Ca3V10O25 (P1) / r2SCAN+U / theoretical band gap E_g: 0.58 eV
Ca2Ge7O16 (No. 117) / HSE06 / theoretical band gap E_g: 5.08 eV; vs experimental value: optical gap = 5.5 eV (powder, diffuse reflectance)
CaV2O5 (Pmmn) / r2SCAN / theoretical band gap E_g: 1.15 eV
Au2SnO3 (P212121) / G0W0 with spin-orbit coupling / theoretical band gap E_g: 1.26 eV